DFT results

At the r2SCAN level, LiRh3 (Imm2) (remark: not checked against measurements) shows a ballistic conductance per area (across the (001) plane) of 1.04 ×10¹⁵ S/m², a ballistic conductance per area (across the (100) plane) of 1.39 ×10¹⁵ S/m², a ballistic conductance per area (across the (010) plane) of 0.793 ×10¹⁵ S/m², a ballistic conductance per area (across the (110) plane) of 1.37 ×10¹⁵ S/m², a ballistic conductance per area (across the (101) plane) of 1.32 ×10¹⁵ S/m² and a ballistic conductance per area (across the (011) plane) of 1.03 ×10¹⁵ S/m².

At the RPBE level, YCoSi2 (Cmcm) (remark: not checked against measurements) shows a ballistic conductance per area (across the (001) plane) of 0.750 ×10¹⁵ S/m², a ballistic conductance per area (across the (100) plane) of 0.615 ×10¹⁵ S/m², a ballistic conductance per area (across the (010) plane) of 0.323 ×10¹⁵ S/m², a ballistic conductance per area (across the (110) plane) of 0.605 ×10¹⁵ S/m², a ballistic conductance per area (across the (101) plane) of 0.695 ×10¹⁵ S/m² and a ballistic conductance per area (across the (011) plane) of 0.735 ×10¹⁵ S/m².

According to RPBE, MoCo2B4 (Immm) (remark: not checked against measurements) has a ballistic conductance per area (across the (111) plane) of 0.556 ×10¹⁵ S/m² and a ballistic conductance per area (mean over all planes) of 0.503 ×10¹⁵ S/m².

According to HSE06, YPt2Si2 (I4/mmm) (remark: not checked against measurements; the lattice has imaginary phonons at 295 K in one or more functionals) has a ballistic conductance per area (across the (001) plane) of 0.744 ×10¹⁵ S/m², a ballistic conductance per area (across the (100) plane) of 0.609 ×10¹⁵ S/m², a ballistic conductance per area (across the (110) plane) of 0.587 ×10¹⁵ S/m², a ballistic conductance per area (across the (101) plane) of 0.645 ×10¹⁵ S/m², a ballistic conductance per area (across the (111) plane) of 0.611 ×10¹⁵ S/m² and a ballistic conductance per area (mean over all planes) of 0.665 ×10¹⁵ S/m².

At the PBEsol level, CoPtO2 (platinum cobaltate) (R-3m) (remark: not checked against measurements) shows a ballistic conductance per area (across the (0001) plane) of 0.00959 ×10¹⁵ S/m², a ballistic conductance per area (across the (10-10) plane) of 0.447 ×10¹⁵ S/m², a ballistic conductance per area (across the (11-20) plane) of 0.480 ×10¹⁵ S/m², a ballistic conductance per area (across the (10-11) plane) of 0.443 ×10¹⁵ S/m² and a ballistic conductance per area (mean over all planes) of 0.364 ×10¹⁵ S/m².